Computed values

Crystal, Space group, Case, Method, Remark, Magnetic moment [μB per atom], observed
B2 CoFe, Pm3̄m, -, PW91, -, 2.21, saturation moment per atom = 2.42 μB (ordered alloy)
La₂TiBiO₆, R3, at p = 4 GPa, HSE06, -, 0.10, -
CsMn₂P₂, I4/mmm, -2.25% isotropic strain within the (110) plane, r2SCAN, -, 0.84, -
Ta₁₀NiGa₇, P3̄1m, -, PBE, -, 0.00, -
CrSb, Cmcm, -, PBE, -, 1.31, -
Fe₆Co₆PtNi, P4mm, at p = 4 GPa, PBE, -, 1.99, -
Ni₉Al₂Ge, P4/mmm, +2.25% isotropic strain within the (100) plane, PBEsol, doubtful, 0.11, -
Fe₃Ni₄, C2/m, -3% isotropic strain within the (100) plane, WC, -, 1.49, -
MnSnTa₂O₈, C2/m, +2.4% isotropic strain within the (100) plane, PBE, -, 0.42, -
MnGe, P213, on the lattice of RuGe, PBEsol, -, 1.02, "unstrained MnGe (B20, P213): saturation moment per atom = 0.95 μB (in a saturating field, 5 K, approximate; field-induced technical saturation above about 13 T, helimagnet, magnetization curves)"
BaNi₃Mn₄O₁₂, R3̄, -, PBE+U, -, 0.90, -
Ca3IrNiO7, I4mm, -, PBE+U, -, 0.15, -
KBiRu₂O₆, Imm2, -1.5% axial strain in the [001] direction, rSCAN, -, 0.40, -
CdMn₂O₄, Fddd, -, revPBE, -, 0.00, -
KLaCr₂O₆, P4/mmm, -, r2SCAN, -, 0.40, -
Ca2CuFeO4, P4/mmm, "+3.6% biaxial strain in the (001) plane, other dimensions held", PBE+rVV10L, -, 0.44, -
CoZn, P6̄m2, -, PBE, -, 0.66, -
Ta₂Co₁₂P₇, P6̄, -, PBEsol, -, 0.12, -
Nb₂VCN₂, P3̄m1, -, PBEsol, -, 0.00, -
FePt₂, I4/mmm, -, PW91, -, 1.20, -
V2TaNbO8, Imm2, -, PBE, -, 0.33, -
Cu₂NCl, P3m1, -, AM05, -, 0.18, -
LiYCo₆O₈, R3, -, r2SCAN, -, 0.00, -
RbNiCl3, P63/mmc, -1% biaxial strain in the (0001) plane, HSE06, -, 0.40, -